* HfZrSe4 (#11), two-dimensional crystal, 1-layer slab: DFT-LDA electron affinity 5.38 eV
* PtNiGe2(010) slab (#26), film thickness 6.1 Å: DFT (PBEsol) (remark: doubtful: it includes the strain energy of another functional's geometry) surface energy 1.97 J/m2
* PdNi(10-10) slab (#166), film thickness 6.2 Å: PET-OMat-S (machine-learned potential) surface energy 1.66 J/m2
* A15 Nb3Sn, Sn_Nb⁰, 32-atom supercell, Nb-rich conditions: DFT (PBEsol) defect formation energy 1.12 eV
* W2Mo(010) slab (#69), film thickness 8.9 Å: DFT (PBE) work function 4.75 eV
* Rh3Co7Ru2 (#150): DFT (PBEsol) net moment 0.71 μB/atom
* CdI2-type MgI2 (P-3m1), sheet, 2 layers: PBE+D3(BJ) cleavage energy 0.22 J/m2
* NbMoAl10 (#149), Nb_Al⁰ (site 1 of 5), 36-atom host supercell, chemical potentials taken from the elemental phases: DFT (PBEsol) defect formation energy 0.28 eV
* Sc2Ge2Te5 (#164), Ca_Sc, 1 of 8 replaced: DFT (PBE) (remark: doubtful: it includes the strain energy of another functional's geometry) substitution energy 0.56 eV
* In2GaN3 (Pm), neutral Ga interstitial, 24-atom cell: DFT (PBEsol) largest shift of a host atom 2.010 Å
* LuAu2In (#225), Pb_In, 1 of 8 replaced: AM05 density of states within about 0.4 eV of the Fermi level 0.356 states/eV per atom
* GaAl2N3 (#156), Li_i⁰, 24-atom host supercell, chemical potentials taken from the elemental phases: PBE+D3(BJ) (remark: doubtful: it includes the strain energy of another functional's geometry) defect formation energy 2.20 eV
* Nb3Cd (#223): MACE-MPA-0 (machine-learned potential) energy of formation 0.17 eV/atom
* Sc2Ta2GaAs(110) slab (#22), film thickness 4.5 Å: DFT (PBE) surface energy 1.52 J/m2
* R8 Ge (R-3), (11-20) surface, 12.5 Å film, hydrogen-capped: DFT (PBEsol) ionization energy 4.30 eV
* β-GaAlO3: PET-OMAD-S (machine-learned potential) volume 9.9 Å³/atom